Computed values

Task: estimate the r2SCAN result for Fe7Ge (#225) (on the lattice of Ni7Ge).
Answer: density of states within about 0.2 eV of the Fermi level 0.640 states/eV per atom, spin polarisation near the Fermi level -48.29 % and largest spin moment on one atom 2.767 μB

Task: estimate the LDA result for RbTiBr3 (#194) (-2.4% biaxial strain in the (11-20) plane).
Answer: density of states within about 0.2 eV of the Fermi level 0.488 states/eV per atom and largest spin moment on one atom 0.989 μB

Q: What does PBEsol give for nickel titanium (#166) (remark: doubtful: it relaxed to a cell whose proportions differ from the given one's by over 8%)?
A: The density of states within about 0.2 eV of the Fermi level is 1.196 states/eV per atom, the mean Fermi velocity is 2.744 10⁵ m/s and the energy relative to the P4/nmm structure is 211.7 meV/atom.

Task: estimate the PBEsol result for W2Mo2CrC5 (#38).
Answer: density of states within about 0.2 eV of the Fermi level 0.209 states/eV per atom

Task: estimate the HISS result for Ag6ZnGa (P4/mmm).
Answer: density of states within about 0.2 eV of the Fermi level 0.276 states/eV per atom

Q: What does r2SCAN give for Mn6O (P-31m) (-2.25% uniaxial strain along [11-20])?
A: The density of states within about 0.2 eV of the Fermi level is 1.048 states/eV per atom, the energy relative to the unstrained cell is 4.680 meV/atom and the uniaxial stress, positive in tension is -6.552 GPa.

Q: What does r2SCAN give for HfSc2Pt2Ag3 (#38) (at 5 GPa)?
A: The density of states within about 0.2 eV of the Fermi level is 0.522 states/eV per atom.

Q: What does LDA give for CaIr2In2 (#139) (started as Fmmm)?
A: The density of states within about 0.2 eV of the Fermi level is 0.430 states/eV per atom.

Q: What does mBEEF give for Ce2CoRuSi2 (#115)?
A: The density of states within about 0.2 eV of the Fermi level is 0.975 states/eV per atom, the spin polarisation near the Fermi level is 57.71 % and the largest spin moment on one atom is 0.855 μB.

Task: estimate the WC result for Co3Pt2 (#164) (-1.5% biaxial strain in the (0001) plane).
Answer: density of states within about 0.2 eV of the Fermi level 0.912 states/eV per atom, spin polarisation near the Fermi level -36.36 % and largest spin moment on one atom 1.849 μB

Task: estimate the TM result for Sn3Te4 (#166) (+1.5% biaxial strain in the (0001) plane, other dimensions held).
Answer: density of states within about 0.2 eV of the Fermi level 0.213 states/eV per atom

Q: What does vdW-DF-C09 give for LaPdAuSn2 (#129) (+1.5% uniaxial strain along [110])?
A: The density of states within about 0.2 eV of the Fermi level is 0.410 states/eV per atom, the energy relative to the unstrained cell is 1.140 meV/atom and the uniaxial stress, positive in tension is 1.006 GPa.